First-principles data

hybrid DFT (HSE06) run on zirconium oxide (Zr3O), (11-20)-oriented slab, roughly 11 Å in thickness, outermost Zr sites occupied by Sn finished: work function = 4.72 eV
r2SCAN+rVV10 run on Ni3Ge2 (R-3m), (10-11) surface, 8.3 Å film finished: work function = 4.74 eV
DFT (r2SCAN) run on Ta5Ru (P4/mmm), (110) surface, 4.5 Å film finished: work function = 4.52 eV
DFT (r2SCAN) run on strontium tantalum oxide (Sr2TaO4) (I4/mmm, #139), (100) face, 10.0 Å thick film finished: work function = 2.79 eV
DFT (r2SCAN) run on YBiO2I2, Te substituting for I (next to 1 Bi, 4 I, 4 O and 4 Y) in a sheet, 1 in 8 (remark: doubtful) finished: work function = 6.37 eV
DFT (PBEsol) run on GeBiSbTe4, Bi-site Sn (Sn_{Bi}) in a sheet, 1 in every 4 substituted (remark: doubtful: the k-mesh, or the interpolation on it, may be too coarse) finished: work function = 4.85 eV
hybrid DFT (HSE06) run on gold silver germanide (Au6Ag5Ge) (C2/m, #12), (010) face, 13.0 Å thick film finished: work function = 4.49 eV
DFT (PBEsol) run on Y2ScIn2 (P4/mbm), (100) surface, 3.9 Å film finished: work function = 3.41 eV
DFT (PBEsol) run on intermetallic Sr4In2Ga, (10-11)-oriented slab, slab thickness of about 14 Å, indexed in the ordered cell, Sr atoms nearest the surface replaced with Ca finished: work function = 3.08 eV
vdW-DF run on intermetallic Sc3Ru2Ir(10-10) surface (P-3m1, #164), 11.7 Å thick film finished: work function = 3.23 eV
AM05 run on intermetallic BaSr2Ca4(11-20) surface (P3m1, #156), 4.0 Å thick film finished: work function = 1.21 eV
DFT-LDA run on intermetallic Ru3CuAl6(010) surface (Amm2, #38), 8.7 Å thick film finished: work function = 4.86 eV